First-principles data

Within AFQMC on the volume (against r2SCAN+rVV10), CsZnSb [P-6m2] is found to have a volume correction ΔV/V from AFQMC of 0.1 %.
Al3SiO5N [P1] was studied in AFQMC on the volume (against r2SCAN), where its volume correction ΔV/V from AFQMC equals 0.6 %.
Within AFQMC on the volume (against r2SCAN+rVV10), aluminum metaborate [P-31m] is found to have a volume correction ΔV/V from AFQMC of 2.0 %.
rock-salt barium telluride [Fm-3m] was studied in AFQMC on the volume (against r2SCAN+rVV10), where its volume correction ΔV/V from AFQMC equals -0.1 %.